DFT results

[r²SCANh] Sr15PdGe16O48 (I4/mmm), spin-restricted: ΔH_f = -2.35 eV per atom
[r²SCAN+rVV10] PrGeBi (Cmcm): ΔH_f = -0.79 eV per atom